DFT results

Measurements on Br1 Ho1 S1 (Pmmn) find a density of 5.28 g/cm³ (FeOCl type, X-ray density). Within r2SCAN+rVV10, Br1 Ho1 S1 [Pmmn] is found to have a density of 5.37 g/cm3 and an energy above the lowest-energy combination of other phases of -7 meV per atom.
alpha-barium pentafluoroaluminate was studied in DFT-r2SCAN, where its theoretical bandgap equals 8.39 eV.
Within DFT-r2SCAN, ZnGa2GeAs4 [I-4] is found to have a density of 5.29 g/cm3, an energy above the lowest-energy combination of other phases of 8 meV per atom and an E_coh of 3.15 eV atom⁻¹.
Within DFT-PBE, Mg1 Ni1 Si2 [Cmcm] is found to have a magnetic moment of 0.00 μB/atom.
Within DFT-r2SCAN, Ga3 Ti2 Zr3 [P63/mcm] (remark: the magnetic order is undecided) is found to have a magnetic moment of 0.22 μB/atom.
K2 Mg1 P2 [P-421m] was studied in r2SCAN+rVV10, where its density equals 2.20 g/cm3, its energy above the lowest-energy combination of other phases equals 201 meV per atom and its E_coh equals 2.66 eV atom⁻¹.
PZT 50/50 [R3] was studied in r2SCAN+rVV10, where its density equals 8.11 g/cm3, its energy above the lowest-energy combination of other phases equals 24 meV per atom and its E_coh equals 6.09 eV atom⁻¹.
Al1 Ni4 Si1 [P21/m] was studied in DFT-r2SCAN, where its magnetic moment equals 0.00 μB/atom.
Within DFT-PBE, F7 Tl1 Y2 [P21/m] is found to have a magnetic moment of 0.00 μB/atom.
ScSI [Pmmn] was studied in r2SCAN+D4, where its density equals 3.77 g/cm3.
Rb1 Se2 Tl1 [I4/mcm] was studied in DFT-PBE, where its formation enthalpy equals -0.65 eV atom⁻¹.
Within PBEsol+DMFT at 600 K, paramagnetic, Bi2 F2 Mn3 O8 [C2/m] (double counting: following, kelvin: 600) is found to have a charge gap of the paramagnetic DMFT solution of 2.1 eV, a max. long-lived local moment mz (DMFT, PM phase) of 3.0 μ_B and a maximum instantaneous local moment along a single axis (DMFT) of 3.15 μ_B.